DFT results

- Ca2PtN2 [I4/mmm]: DFT-HSE06 calculated energy gap 0.96 eV
- rhombohedral ScCu₃Se₃ [R3̄]: DFT-HSE06 calculated energy gap 1.65 eV
- tetragonal AlLiTe₂ [I4̄2d]: HSE06+D3 calculated energy gap 2.94 eV
- tetragonal BiGa₂P [I4̄2d]: HSE06+D3 calculated energy gap 0.80 eV
- KLuO2 [R-3m]: DFT-HSE06 calculated energy gap 5.55 eV
- As8Te3S9 [P-1]: HSE06+D3 calculated energy gap 1.03 eV
- rhombohedral Pb₂SbI [R3̄m]: r²SCANh calculated energy gap 0.40 eV
- monoclinic Ir₂Nd₅O₁₂ [C2/m]: DFT-r2SCAN (remark: 4f levels left out) calculated energy gap 0.30 eV